DFT (PBEsol) gives orthorhombic ordered Ta0.5Nb0.5P(100) (space group Imm2) (6.6 Å thin film) a ⟨dNN⟩ of 2.446 Å, a film thickness (nucleus to nucleus) of 5.226 Å and a shortest interatomic distance of 2.383 Å. DFT (PBEsol) predicts that the neutral Cl vacancy in orthorhombic LiCl (space group Immm) ((110)-oriented, in-plane biaxial strain of -2%, supercell size 32 atoms) has a net spin magnetic moment per cell of 1.003 Bohr magnetons and a max. atomic spin moment ms of 0.010 Bohr magnetons. rSCAN predicts that neutral C at an interstitial site in C15 Al2Ca (space group Fd-3m) (24-atom supercell) has a density of states within about 0.4 eV of the Fermi energy of 0.394 states/eV per atom. r2SCAN meta-GGA gives rutile-type ZnF2(001) (7.8 Å thin film) a ⟨dNN⟩ of 1.940 Å, a film thickness (nucleus to nucleus) of 6.327 Å and a shortest interatomic distance of 1.872 Å. DFT (PBEsol) gives monoclinic Al2GaInSbAs3 (space group Pm) an E_f of -0.2 eV atom⁻¹. r2SCAN meta-GGA predicts that orthorhombic AlIn2PAs2(010) (space group Imm2) (12.5 Å thin film) has an E_vac − E_VBM of 5.2 eV. SevenNet-l3i5 (machine-learned potential) predicts that substitutional Ga on the Sn site in rhombohedral SnCaF6 (space group R-3) (substitution level 1/4) has a substitution energy of 1.9 eV. SCAN predicts that a free-standing 2D crystal of trigonal HfTe2 (space group P-3m1) (1L) has a density of states within about 0.2 eV of the Fermi energy of 0.253 states/eV per atom. EAM (force field) gives monoclinic Al3Ag(001) (space group C2/m) (14.9 Å thin film) a γ_surf of 1.0 J/m2. AM05 gives the (001) surface of MnAs (space group Pnma) (8.9 Å film) a density of states within about 0.2 eV of the Fermi energy of 0.771 states/eV per atom, a spin polarization near EF of -25.45 % and a max. atomic spin moment ms of 2.865 Bohr magnetons. PBE+D3(BJ) predicts that the neutral Se vacancy (site 2 of 4) in trigonal PtTiSe4 (space group P-3m1) (36-atom supercell) has a mean outward displacement of first-shell atoms from the defect site of -0.038 Å and a max. displacement of host atoms of 0.064 Å. r2SCAN meta-GGA gives substitutional P on the S site (site 1 of 2) in orthorhombic LiHS (space group Pmc21) (substitution level 1/8) an a-axis length of 6.057 Å, a cell parameter along the b axis of 4.028 Å, a c-axis length of 7.781 Å, an avg. dopant–NN distance of 1.428 Å and a lattice volume change on a per-atom basis of 1.472 %. PBE+D4 predicts that monoclinic GaIn3Se3S (space group Pm) has a calculated energy gap of 0.4 eV. DFT (PBE) predicts that tetragonal ordered Hf0.5Ti0.5O2(100) (space group P-421m) (7.1 Å thin film) has an E_vac − E_VBM of 7.6 eV. DFT (PBEsol) gives the neutral N vacancy (site 2 of 2) in a sheet of Ti2N2FBr (24-atom supercell) (remark: doubtful) an electron work function of 5.4 eV. r2SCAN meta-GGA predicts that substitutional O on the N site (site 2 of 2) in tetragonal Nb4CN2 (space group I-4m2) (substitution level 1/10) has a substitution energy of -1.2 eV.